Calculated properties

compound  theory  remark  result
indium arsenide/In<sub>0.8125</sub>Ga<sub>0.1875</sub>As<sub>0.0625</sub>P<sub>0.9375</sub> heterostructure, strained to In<sub>0.81</sub>Al<sub>0.19</sub>As (001)  HSE06 + spin-orbit coupling  -  barrier height for electrons going from InAs to In<sub>0.8125</sub>Ga<sub>0.1875</sub>As<sub>0.0625</sub>P<sub>0.9375</sub> 0.476 eV; barrier height for holes going from InAs to In<sub>0.8125</sub>Ga<sub>0.1875</sub>As<sub>0.0625</sub>P<sub>0.9375</sub> 0.275 eV; computed band gap of InAs 0.313 eV; computed band gap of In<sub>0.8125</sub>Ga<sub>0.1875</sub>As<sub>0.0625</sub>P<sub>0.9375</sub> 1.06 eV
Ta<sub>2</sub>Se (001)/hexagonal cadmium selenide (10-10) interface  r2SCAN+rVV10  this method failed a lab check: work of separation  W<sub>sep</sub> 0.318 J/m^2
nickel monoaluminide (111)/digallium pentatelluride (100) interface  r2SCAN+rVV10 with HSE06 band edges  this method failed a lab check: a barrier's change between two metals on one substrate  Schottky barrier to the conduction band 0.243 eV; Schottky barrier to the valence band 1.25 eV
Fd-3m CoAl2O4(110) on P42/mnm SnO2(100)  r2SCAN+rVV10 with HSE06 band edges  -  barrier height for holes going from CoAl<sub>2</sub>O<sub>4</sub> to SnO<sub>2</sub> 1.78 eV; barrier height for electrons going from SnO<sub>2</sub> to CoAl<sub>2</sub>O<sub>4</sub> 4.02 eV